Si (space group No. 227), lattice Si atom given an initial recoil energy, 144-atom simulation box at 0 K, one trajectory at recoil energy 20.6 eV, 4 bonded Si neighbours, knock-on along [0.72 1 0.27] at 24° to the direction towards one of them, Si atom 2.1 Å forward along the recoil axis and 1.0 Å off it | HSE06 on r²SCAN geometries (remark: not checked against measurements) | trajectory maximum of E<sub>pot</sub> − E<sub>pot</sub>(perfect crystal) 18.33 eV
5L WSe<sub>2</sub> (AbA/CaC/AbA/CaC/AbA stacking), sites labeled bottom to top, uppercase for anions and lowercase for cations | r²SCAN+rVV10 (remark: not checked against measurements) | ⟨φ⟩_2 − ⟨φ⟩_1 (layer averages of the electrostatic potential at the atoms, numbered from the lowest layer) 53.6 mV | interlayer electron transfer from layer 1 up to layer 2 -1.51 ×10¹² cm⁻² | ⟨φ⟩_3 − ⟨φ⟩_2 (layer averages of the electrostatic potential at the atoms, numbered from the lowest layer) -46.2 mV | interlayer electron transfer from layer 2 up to layer 3 1.48 ×10¹² cm⁻² | ⟨φ⟩_4 − ⟨φ⟩_3 (layer averages of the electrostatic potential at the atoms, numbered from the lowest layer) 46.2 mV | interlayer electron transfer from layer 3 up to layer 4 -1.48 ×10¹² cm⁻²